Computed values

Q: What does r²SCAN give for Ga4Sb2O9 (Pbam)?
A: The net magnetization is 0.00 μB per atom.

Measurements on CuFeO2 (delafossite, R-3m) find a band gap of 1.5 eV (indirect, approximate).
Task: estimate the r²SCAN result for 2H-copper(I) ferrite (No. 194).
Answer: computed bandgap 0.66 eV

Q: What does r²SCAN+U give for Ca33Mn4O38Sn (No. 146)?
A: The mean atomic volume is 13.5 Å³/atom.

Q: What does r²SCAN give for the (100) surface of Pb2O3 (P21/c)?
A: The anion-site hydrogen adsorption energy ΔE_ads is -1.13 eV.